Calculated properties

G0W0@r2SCAN (with r2SCAN's spin-orbit coupling added) predicts that YMoN3 (yttrium molybdenum nitride) (No. 15) has a minimum vertical band gap from one-shot GW with spin-orbit coupling of 3.27 eV and a lowest direct bandgap relative to the fundamental bandgap (one-shot GW with spin-orbit interaction) of 0.19 eV.
G0W0@r2SCAN (with r2SCAN's spin-orbit coupling added) predicts that InGaSeS (No. 164) has a minimum vertical band gap from one-shot GW with spin-orbit coupling of 1.98 eV and a lowest direct bandgap relative to the fundamental bandgap (one-shot GW with spin-orbit interaction) of 0.00 eV.
G0W0@r2SCAN (with r2SCAN's spin-orbit coupling added) gives RbBiClF3 (No. 61) a minimum vertical band gap from one-shot GW with spin-orbit coupling of 6.75 eV and a lowest direct bandgap relative to the fundamental bandgap (one-shot GW with spin-orbit interaction) of 0.11 eV.
G0W0@r2SCAN (with r2SCAN's spin-orbit coupling added) gives zincblende ZnS a minimum vertical band gap from one-shot GW with spin-orbit coupling of 3.72 eV and a lowest direct bandgap relative to the fundamental bandgap (one-shot GW with spin-orbit interaction) of 0.00 eV.
G0W0@r2SCAN (with r2SCAN's spin-orbit coupling added) gives GeSb4Se7 (No. 164) a minimum vertical band gap from one-shot GW with spin-orbit coupling of 0.34 eV and a lowest direct bandgap relative to the fundamental bandgap (one-shot GW with spin-orbit interaction) of 0.00 eV.
G0W0@r2SCAN (with r2SCAN's spin-orbit coupling added) gives Bi4GeS7 (P-3m1) a minimum vertical band gap from one-shot GW with spin-orbit coupling of 0.75 eV and a lowest direct bandgap relative to the fundamental bandgap (one-shot GW with spin-orbit interaction) of 0.03 eV.
G0W0@r2SCAN (with r2SCAN's spin-orbit coupling added) gives NaInCl4 (sodium indium chloride) (No. 60) a minimum vertical band gap from one-shot GW with spin-orbit coupling of 6.24 eV and a lowest direct bandgap relative to the fundamental bandgap (one-shot GW with spin-orbit interaction) of 0.00 eV.
G0W0@r2SCAN (with r2SCAN's spin-orbit coupling added) predicts that AgIn5Se8 (silver indium selenide) (No. 111) has a minimum vertical band gap from one-shot GW with spin-orbit coupling of 1.37 eV and a lowest direct bandgap relative to the fundamental bandgap (one-shot GW with spin-orbit interaction) of 0.02 eV.
G0W0@r2SCAN (with r2SCAN's spin-orbit coupling added) gives InGaS3 (Cmc21) a minimum vertical band gap from one-shot GW with spin-orbit coupling of 3.16 eV and a lowest direct bandgap relative to the fundamental bandgap (one-shot GW with spin-orbit interaction) of 0.15 eV.
G0W0@r2SCAN (with r2SCAN's spin-orbit coupling added) gives Rb2HgSnTe4 (I-42m) a minimum vertical band gap from one-shot GW with spin-orbit coupling of 1.81 eV and a lowest direct bandgap relative to the fundamental bandgap (one-shot GW with spin-orbit interaction) of 0.41 eV.
G0W0@r2SCAN (with r2SCAN's spin-orbit coupling added) gives CdSnAsP (Cc) a minimum vertical band gap from one-shot GW with spin-orbit coupling of 0.61 eV and a lowest direct bandgap relative to the fundamental bandgap (one-shot GW with spin-orbit interaction) of 0.00 eV.
G0W0@r2SCAN (with r2SCAN's spin-orbit coupling added) gives LaTaN3 (lanthanum tantalum nitride) (No. 14) a minimum vertical band gap from one-shot GW with spin-orbit coupling of 1.41 eV and a lowest direct bandgap relative to the fundamental bandgap (one-shot GW with spin-orbit interaction) of 0.18 eV.
G0W0@r2SCAN (with r2SCAN's spin-orbit coupling added) predicts that Na7Al2Sb5 (sodium aluminum antimonide) (No. 11) has a minimum vertical band gap from one-shot GW with spin-orbit coupling of 1.22 eV and a lowest direct bandgap relative to the fundamental bandgap (one-shot GW with spin-orbit interaction) of 0.16 eV.
G0W0@r2SCAN (with r2SCAN's spin-orbit coupling added) predicts that Zn3TeS2 (No. 9) has a minimum vertical band gap from one-shot GW with spin-orbit coupling of 2.80 eV and a lowest direct bandgap relative to the fundamental bandgap (one-shot GW with spin-orbit interaction) of 0.00 eV.
G0W0@r2SCAN (with r2SCAN's spin-orbit coupling added) gives MgCdZn2Te4 (I-4) a minimum vertical band gap from one-shot GW with spin-orbit coupling of 2.42 eV and a lowest direct bandgap relative to the fundamental bandgap (one-shot GW with spin-orbit interaction) of 0.00 eV.
G0W0@r2SCAN (with r2SCAN's spin-orbit coupling added) gives Cs2SiF6 (No. 225) a minimum vertical band gap from one-shot GW with spin-orbit coupling of 12.16 eV and a lowest direct bandgap relative to the fundamental bandgap (one-shot GW with spin-orbit interaction) of 0.00 eV.
G0W0@r2SCAN (with r2SCAN's spin-orbit coupling added) predicts that AgIn4GaSe8 (silver indium gallium selenide) (No. 111) has a minimum vertical band gap from one-shot GW with spin-orbit coupling of 1.51 eV and a lowest direct bandgap relative to the fundamental bandgap (one-shot GW with spin-orbit interaction) of 0.04 eV.
G0W0@r2SCAN (with r2SCAN's spin-orbit coupling added) predicts that Tl2HfSe3 (thallium hafnium selenide) (No. 11) has a minimum vertical band gap from one-shot GW with spin-orbit coupling of 1.42 eV and a lowest direct bandgap relative to the fundamental bandgap (one-shot GW with spin-orbit interaction) of 0.18 eV.
G0W0@r2SCAN (with r2SCAN's spin-orbit coupling added) predicts that ordered GeTe0.2Se0.8 (No. 12) has a minimum vertical band gap from one-shot GW with spin-orbit coupling of 0.14 eV and a lowest direct bandgap relative to the fundamental bandgap (one-shot GW with spin-orbit interaction) of 0.00 eV.
G0W0@r2SCAN (with r2SCAN's spin-orbit coupling added) gives RbSb (rubidium antimonide) (No. 14) a minimum vertical band gap from one-shot GW with spin-orbit coupling of 1.52 eV and a lowest direct bandgap relative to the fundamental bandgap (one-shot GW with spin-orbit interaction) of 0.03 eV.
G0W0@r2SCAN predicts that Ti8O13 (titanium oxide) (No. 148) has a minimum vertical band gap from one-shot GW with spin-orbit coupling of 0.56 eV and a lowest direct bandgap relative to the fundamental bandgap (one-shot GW with spin-orbit interaction) of 0.08 eV.
G0W0@r2SCAN (with r2SCAN's spin-orbit coupling added) predicts that K4CdO3 (potassium cadmium oxide) (No. 9) has a minimum vertical band gap from one-shot GW with spin-orbit coupling of 3.20 eV and a lowest direct bandgap relative to the fundamental bandgap (one-shot GW with spin-orbit interaction) of 0.00 eV.
G0W0@r2SCAN (with r2SCAN's spin-orbit coupling added) predicts that K2HgO2 (I4/mmm) has a minimum vertical band gap from one-shot GW with spin-orbit coupling of 4.55 eV and a lowest direct bandgap relative to the fundamental bandgap (one-shot GW with spin-orbit interaction) of 0.31 eV.
G0W0@r2SCAN (with r2SCAN's spin-orbit coupling added) predicts that CsLaCdS3 (cesium lanthanum cadmium sulfide) (No. 63) has a minimum vertical band gap from one-shot GW with spin-orbit coupling of 4.06 eV and a lowest direct bandgap relative to the fundamental bandgap (one-shot GW with spin-orbit interaction) of 0.00 eV.
G0W0@r2SCAN (with r2SCAN's spin-orbit coupling added) gives Na2AuSb (sodium gold antimonide) (No. 63) a minimum vertical band gap from one-shot GW with spin-orbit coupling of 0.86 eV and a lowest direct bandgap relative to the fundamental bandgap (one-shot GW with spin-orbit interaction) of 0.13 eV.
G0W0@r2SCAN (with r2SCAN's spin-orbit coupling added) gives Hg2GeSe4 (No. 82) a minimum vertical band gap from one-shot GW with spin-orbit coupling of 1.23 eV and a lowest direct bandgap relative to the fundamental bandgap (one-shot GW with spin-orbit interaction) of 0.00 eV.
G0W0@r2SCAN gives N6S5 (C2/c) a minimum vertical band gap from one-shot GW with spin-orbit coupling of 4.18 eV and a lowest direct bandgap relative to the fundamental bandgap (one-shot GW with spin-orbit interaction) of 0.11 eV.
G0W0@r2SCAN (with r2SCAN's spin-orbit coupling added) gives RbLaSe2 (rubidium lanthanum selenide) (No. 166) a minimum vertical band gap from one-shot GW with spin-orbit coupling of 3.91 eV and a lowest direct bandgap relative to the fundamental bandgap (one-shot GW with spin-orbit interaction) of 0.41 eV.
G0W0@r2SCAN (with r2SCAN's spin-orbit coupling added) gives Rb2PdSe2 (rubidium palladium selenide) (No. 71) a minimum vertical band gap from one-shot GW with spin-orbit coupling of 2.64 eV and a lowest direct bandgap relative to the fundamental bandgap (one-shot GW with spin-orbit interaction) of 0.49 eV.
G0W0@r2SCAN (with r2SCAN's spin-orbit coupling added) predicts that AlAsO3 (No. 148) has a minimum vertical band gap from one-shot GW with spin-orbit coupling of 6.94 eV and a lowest direct bandgap relative to the fundamental bandgap (one-shot GW with spin-orbit interaction) of 0.46 eV.
G0W0@r2SCAN (with r2SCAN's spin-orbit coupling added) gives ZnTc2O8 (zinc technetium oxide) (No. 164) a minimum vertical band gap from one-shot GW with spin-orbit coupling of 5.83 eV and a lowest direct bandgap relative to the fundamental bandgap (one-shot GW with spin-orbit interaction) of 0.04 eV.
G0W0@r2SCAN (with r2SCAN's spin-orbit coupling added) gives Cs3P2I9 (P-3m1) a minimum vertical band gap from one-shot GW with spin-orbit coupling of 1.83 eV and a lowest direct bandgap relative to the fundamental bandgap (one-shot GW with spin-orbit interaction) of 0.08 eV.